Calculated properties

Calculations on ScInN2 (P2/m) with GGA-PBEsol yield a formation energy of -0.94 eV/atom.